[HISS] MgZn2N2 [P-3m1, #164]: calculated smallest direct gap = 2.232 eV
[DFT-HSE06] MgHg4SeTe4 [Imm2, #44], (010) surface, d_slab = 9.1 Å (remark: doubtful: the cells may differ in a second way, such as a distortion that only some of them made, so their differences needn't come from the stated change): calculated smallest direct gap = 1.280 eV